First-principles data

Formula  Space group  Method  Result
C12H18Cl4N4Zn  P-1  r2SCAN+rVV10  electrons per atom (filled shells, N 2p) 3.9; band centre from the valence band top (filled shells, N 2p) -6.28 eV; electrons per atom (filled shells, H 1s) 0.6; band centre from the valence band top (filled shells, H 1s) -6.06 eV; electrons per atom (filled shells, Zn 3d) 10; band centre from the valence band top (filled shells, Zn 3d) -5.31 eV
Sr5Ag2Sn  I4/mcm, #140  r2SCAN  electrons per atom (filled shells, Ag 4d) 9.9; band centre from the Fermi level (filled shells, Ag 4d) -4.98 eV; electrons per atom (filled shells, Sn 5s) 1.8; band centre from the Fermi level (filled shells, Sn 5s) -6.91 eV; electrons per atom (filled shells, Sn 5p) 4.4; band centre from the Fermi level (filled shells, Sn 5p) -1.46 eV
antimony trichloride difluoride  I4, #79  r2SCAN+rVV10  electrons per atom (filled shells, Sb 5s) 1.0; band centre from the valence band top (filled shells, Sb 5s) -9.74 eV; electrons per atom (filled shells, Sb 5p) 1.2; band centre from the valence band top (filled shells, Sb 5p) -4.27 eV; electrons per atom (filled shells, Cl 3p) 5.3; band centre from the valence band top (filled shells, Cl 3p) -1.17 eV
Sr3RuN3  Cmcm, #63  r2SCAN  electrons per atom (filled shells, Ru 4d) 6.5; band centre from the valence band top (filled shells, Ru 4d) -3.72 eV; electrons per atom (filled shells, N 2p) 4.4; band centre from the valence band top (filled shells, N 2p) -3.63 eV
La2Pd4CuSi3  P-4m2, #115  r2SCAN  electrons per atom (filled shells, Cu 3d) 9.7; band centre from the Fermi level (filled shells, Cu 3d) -2.69 eV; electrons per atom (filled shells, Si 3p) 2.9; band centre from the Fermi level (filled shells, Si 3p) -3.10 eV
LiCrHfSe4  P2/m  r2SCAN  electrons per atom (filled shells, Cr 3d) 4.7; band centre from the valence band top (filled shells, Cr 3d) -2.22 eV; electrons per atom (filled shells, Hf 5d) 2.6; electrons per atom (filled shells, Se 4p) 4.7; band centre from the valence band top (filled shells, Se 4p) -2.73 eV
Mg5Al9  R-3m, #166  r2SCAN  electrons per atom (filled shells, Al 3p) 2.6; band centre from the Fermi level (filled shells, Al 3p) -3.68 eV
K5Ce2(SO4)6·H2O  Cc, #9  r2SCAN+U  electrons per atom (filled shells, H 1s) 0.4; band centre from the Fermi level (filled shells, H 1s) -7.01 eV; electrons per atom (filled shells, S 3p) 1.2; band centre from the Fermi level (filled shells, S 3p) -7.07 eV; electrons per atom (filled shells, O 2p) 4.9; band centre from the Fermi level (filled shells, O 2p) -3.77 eV
Sc2ZrSe  Cmcm, #63  r2SCAN  electrons per atom (filled shells, Sc 3d) 2.0; band centre from the Fermi level (filled shells, Sc 3d) -1.38 eV; electrons per atom (filled shells, Zr 4d) 3.2; band centre from the Fermi level (filled shells, Zr 4d) -1.38 eV; electrons per atom (filled shells, Se 4p) 4.5; band centre from the Fermi level (filled shells, Se 4p) -5.38 eV
ScPdAs  P63mc  r2SCAN  electrons per atom (filled shells, As 4p) 4.0; band centre from the Fermi level (filled shells, As 4p) -4.34 eV
Zr6Pt7Ga16  Fm-3m, #225  r2SCAN  electrons per atom (filled shells, Ga 4p) 2.2; band centre from the Fermi level (filled shells, Ga 4p) -4.39 eV
Cs3NaCa2F9  P-3m1, #164  r2SCAN  electrons per atom (filled shells, Cs 5p) 5.9; band centre from the Fermi level (filled shells, Cs 5p) -4.30 eV; electrons per atom (filled shells, F 2p) 5.7; band centre from the Fermi level (filled shells, F 2p) -0.69 eV
Ti4CoNi  P4/mcc  r2SCAN  electrons per atom (filled shells, Ti 3d) 2.9; band centre from the Fermi level (filled shells, Ti 3d) -1.49 eV; electrons per atom (filled shells, Co 3d) 7.9; band centre from the Fermi level (filled shells, Co 3d) -2.31 eV; electrons per atom (filled shells, Ni 3d) 8.8; band centre from the Fermi level (filled shells, Ni 3d) -2.66 eV
KTl2TaSe4  I-42m  r2SCAN+rVV10  electrons per atom (filled shells, K 3p) 6.0; band centre from the valence band top (filled shells, K 3p) -13.30 eV; electrons per atom (filled shells, Tl 6s) 1.9; band centre from the valence band top (filled shells, Tl 6s) -4.01 eV; electrons per atom (filled shells, Tl 6p) 1.0; electrons per atom (filled shells, Ta 5d) 3.7
ScTi2Te4  C2/m  r2SCAN+rVV10  electrons per atom (filled shells, Sc 3d) 1.8; band centre from the Fermi level (filled shells, Sc 3d) -3.09 eV; electrons per atom (filled shells, Ti 3d) 2.9; band centre from the Fermi level (filled shells, Ti 3d) -2.06 eV; electrons per atom (filled shells, Te 5s) 1.8; band centre from the Fermi level (filled shells, Te 5s) -11.88 eV
YMg11Al  C2/m  r2SCAN  electrons per atom (filled shells, Y 4d) 2.7; band centre from the Fermi level (filled shells, Y 4d) -1.24 eV; electrons per atom (filled shells, Al 3p) 3.7; band centre from the Fermi level (filled shells, Al 3p) -2.63 eV
SrMg3GeN4  I41/a, #88  r2SCAN  electrons per atom (filled shells, Ge 4s) 1.0; band centre from the valence band top (filled shells, Ge 4s) -10.17 eV; electrons per atom (filled shells, Ge 4p) 1.2; band centre from the valence band top (filled shells, Ge 4p) -3.47 eV; electrons per atom (filled shells, N 2p) 4.8; band centre from the valence band top (filled shells, N 2p) -1.73 eV
HfTi3In3  P63/m, #176  r2SCAN  electrons per atom (filled shells, In 5p) 2.3; band centre from the Fermi level (filled shells, In 5p) -3.01 eV
BaGaNbO5  C2/c, #15  r2SCAN  electrons per atom (filled shells, Nb 4d) 2.5; band centre from the valence band top (filled shells, Nb 4d) -3.30 eV; electrons per atom (filled shells, O 2p) 5.0; band centre from the valence band top (filled shells, O 2p) -1.85 eV
CrNi5Al6  Cmmm, #65  r2SCAN  electrons per atom (filled shells, Cr 3d) 5.2; band centre from the Fermi level (filled shells, Cr 3d) -2.54 eV; electrons per atom (filled shells, Ni 3d) 9.0; band centre from the Fermi level (filled shells, Ni 3d) -2.48 eV; electrons per atom (filled shells, Al 3p) 2.4; band centre from the Fermi level (filled shells, Al 3p) -4.51 eV
Mg2Cu4Ga3  Cmce, #64  r2SCAN  electrons per atom (filled shells, Cu 3d) 9.7; band centre from the Fermi level (filled shells, Cu 3d) -3.51 eV; electrons per atom (filled shells, Ga 4s) 1.3; band centre from the Fermi level (filled shells, Ga 4s) -6.84 eV; electrons per atom (filled shells, Ga 4p) 2.9; band centre from the Fermi level (filled shells, Ga 4p) -3.48 eV
Ta4GaC3  P63/mmc, #194  r2SCAN  electrons per atom (filled shells, C 2p) 3.3; band centre from the Fermi level (filled shells, C 2p) -5.33 eV
DyIrGe2  Immm, #71  r2SCAN  electrons per atom (filled shells, Dy 5d) 2.2; band centre from the Fermi level (filled shells, Dy 5d) -2.94 eV; electrons per atom (filled shells, Ir 5d) 8.1; band centre from the Fermi level (filled shells, Ir 5d) -3.18 eV; electrons per atom (filled shells, Ge 4s) 1.4; band centre from the Fermi level (filled shells, Ge 4s) -9.08 eV
Sr3Al2N4  C2/c, #15  r2SCAN  electrons per atom (filled shells, Al 3p) 0.9; band centre from the valence band top (filled shells, Al 3p) -2.57 eV; electrons per atom (filled shells, N 2p) 4.7; band centre from the valence band top (filled shells, N 2p) -1.62 eV